Computed values

With r2SCAN, we obtain for CrFeAs (space group P-62m) (remark: not the ground state) a net spin moment of 1.67 Bohr magnetons per atom.
With PET-MAD-S 1.6 (machine-learned potential), we obtain for MgSnO2 (space group Imma) (Imm2 order) an energy relative to the ordered Imma structure of -1.214 meV atom⁻¹.